First-principles data

Al3Mo4Ti (space group I4/mmm, tetragonal)
functional: GGA-PBEsol
volume per atom: 15.1 Å³ per atom

ordered Zr0.5Ti0.5GeO4 (space group Immm, orthorhombic), under 10 GPa
functional: HSE06 hybrid DFT
calculated min. direct gap: 3.277 eV